DFT results

crystal & symmetry & system & method & remark & result \\
\hline
rhombohedral Li-Ag-Ga compound Li$_{2}$AgGa$_{2}$ & R$\bar{3}$m & (10$\bar{1}$1) facet & r2SCAN & - & surface energy σ 0.56 J/m2 \\
tetragonal In$_{2}$SnTe (indium tin telluride) & I$\bar{4}$2d & - & evGW0 & - & calculated energy band gap 0.26 eV \\
monoclinic PbCu$_{2}$CdTe$_{3}$Se & Cm & - & r²SCAN+rVV10 & - & atomic volume 29.1 Å^3/atom \\
hexagonal Zr-Ru-Ga compound Zr$_{2}$RuGa$_{3}$ & P6$_{3}$/mmc & - & r2SCAN & - & atomic volume 16.7 Å^3/atom \\
cubic Dy-Y-Ir compound Dy$_{2}$Y$_{2}$Ir$_{3}$ & I2$_{1}$3 & - & r2SCAN & - & volumetric mass density 11.50 g cm⁻³; energy relative to competing phases 87 meV atom⁻¹; Fermi-level density of states 0.45 per eV per atom \\
monoclinic Sc$_{6}$Bi$_{5}$Te (scandium bismuth telluride) & C2/m & - & r2SCAN & - & net spin moment 0.00 μ_B/atom \\
trigonal Sc$_{2}$NCl$_{2}$ & P$\bar{3}$m1 & - & rev-vdW-DF2 & - & net spin moment 0.00 μ_B/atom \\
tetragonal ScNbGe (scandium niobium germanide) & I4/mmm & - & Meep, on r²SCAN & - & WGP extinction ratio at 365 nm 25.9 dB; 365 nm transmittance as a wire-grid polarizer 65 % \\
monoclinic Cu$_{2}$MgSiSe$_{2}$S$_{2}$ & C2 & bands: hse06, direction: fastest, kelvin: 300, field: 100, length: 50, height: 0.225 & ensemble Monte Carlo (on r²SCAN's valleys corrected by HSE06, with an input set by hand) & with an input chosen by hand & transient electron drift velocity averaged over the initial 50 nm at 100 kV/cm 1.04 10⁷ cm/s; electron drift mobility in the field direction from Monte Carlo simulation 700 cm²/(V s) \\
rhombohedral Ba$_{3}$La$_{4}$O$_{9}$ (barium lanthanum oxide) & R3 & - & r2SCAN & - & atomic volume 19.8 Å^3/atom \\
monoclinic Zr$_{8}$C$_{4}$N$_{3}$ & C2/m & - & r2SCAN & - & atomic volume 13.5 Å^3/atom \\
SiTe & Cmc21 & - & G0W0@r²SCAN, with spin-orbit coupling where it matters, at 300 K & - & electron DOS effective mass (G0W0) 0.62 m_0 \\